Computed values

Formula, Space group, Functional, Result
Ba2SrNbO6, "P2_1/c, monoclinic", DFT (r2SCAN), elastic shear modulus 39.3 GPa; Young's modulus E 104 GPa; Poisson's ratio (μ) 0.33; D_calc 5.57 g cm⁻³; bulk modulus (K) 101 GPa; A^U 0.82
Zr2TiNi3PdAs4, "Pm, monoclinic", DFT (r2SCAN), elastic modulus c46 -2.3 GPa
Li2Sb, "P-62c, hexagonal", DFT (r2SCAN), R(450 nm) 40 %; R(550 nm) 41 %; R(633 nm) 41 %; R(650 nm) 41 %
AgSe2, "Pa-3, cubic", DFT (r2SCAN), absorption cross section per unit volume of a small sphere in water from 400 to 700 nm 14 μm²/μm³; absorption cross section per unit volume of a small sphere in water from 700 to 1350 nm 24 μm²/μm³
Ba6Ga2Bi, Immm, DFT (r2SCAN), n(Ba 5p) per atom summed over filled states 6.0; occupied Ba 5p band center relative to the Fermi level -14.44 eV; n(Ga 4s) per atom summed over filled states 1.6; occupied Ga 4s band center relative to the Fermi level -5.38 eV; n(Ga 4p) per atom summed over filled states 3.2; occupied Ga 4p band center relative to the Fermi level -0.81 eV
Ag2BiF5, "Pnma, orthorhombic", r2SCAN + spin-orbit coupling, hole-band spin splitting 0.00 meV; coefficient α of the SOC-induced valence-band spin splitting 0.00 eV Å; SOC-induced conduction-band spin splitting 0.00 meV; coefficient α of the linear-in-k spin splitting in the conduction band 0.00 eV Å
Na2LuWO4(PO4), "Ibca, orthorhombic", DFT (r2SCAN), SOC-corrected cohesive energy 5.82 eV atom⁻¹
MgCu6Zn6, Immm, DFT (r2SCAN), width of the hyperbolic frequency range 0.00 eV; avg. Im ε_inter for λ from 800 to 2500 nm 42
Cu3Au2Be2, C2/m, DFT (r2SCAN), Cu 3d partial density of states at the Fermi level per eV per Cu atom 0.091; Au 5d partial density of states at the Fermi level per eV per Au atom 0.077
NH4La(C2O4)(SO4)·H2O, "P2_1/c, monoclinic", r2SCAN+rVV10, electron DOS effective mass 5.1 m_e; conduction-band effective DOS at 300 K 2.9e+20 cm^-3; splitting between the lowest and second-lowest conduction bands 0.00 eV; m_h 19 m_e; valence-band density-of-states effective mass 14 m_e; effective DOS N_v (T = 300 K) 1.4e+21 cm^-3
NaLiS, "P4/nmm, tetragonal", DFT (r2SCAN), pressure coefficient of the band gap dE_g/dP 140 meV/GPa; calculated bandgap volume deformation potential α_V -5.34 eV; calculated direct-gap volume deformation potential a_V -5.34 eV; bulk modulus (K) 38.1 GPa
Zn2SiO4, "R-3, rhombohedral", DFT (r2SCAN), energy separation ΔE to the next valence band 0.01 eV